Computed values

Task: estimate the PBEsol result for ordered Ga0.5Al0.5P (R3m) (-3.6% biaxial strain parallel to (0001)).
Answer: energy relative to the unstrained cell 33.91 meV/atom and mean in-plane stress, positive in tension -7.690 GPa

Q: What does WC give for Al2PAs (P-4m2) (+3% shear strain between [100] and [001])?
A: The energy relative to the unstrained cell is 3.346 meV/atom and the shear stress is 1.652 GPa.